## TiSiO4 in P21, on the lattice of SiGeO4
GGA-PBEsol results
calculated smallest direct gap: 3.780 eV

## kesterite Cu2ZnSnSe4, +1.5% shear strain between [100] and [001]
HSE results
calculated smallest direct gap: 0.780 eV
measured: unstrained Cu2ZnSnSe4 (I-4): band gap = 1.05 eV (single crystal, electrolyte electroreflectance)